Calculated properties

clean (110) surface of Ta, reaction SiH3(NiPr2) → SiH3* + NiPr2* (dissociative adsorption), surface supercell of 1.23 nm²
functional: r2SCAN+rVV10
TS bond length of the Si–N bond that is cleaved: 2.41 Å
lower bound on ν‡ (imaginary mode, absolute value): 120 1/cm